Calculated properties

| compound | symmetry | functional | n_max at 1550 nm |
|---|---|---|---|
| CuBSeS | I212121 | r2SCAN with the gap of HSE06, with independent particles | 2.82 |